First-principles data

Sc2Co3Al (space group P63/mmc), (10-12) surface
functional: r2SCAN
surface energy: 1.87 J/m2

actinium(III) fluoride (AcF$_{3}$) (space group P6$_{3}$/mmc, no. 194), (10$\bar{1}$1)-oriented surface
functional: r2SCAN
surface energy: 0.70 J/m2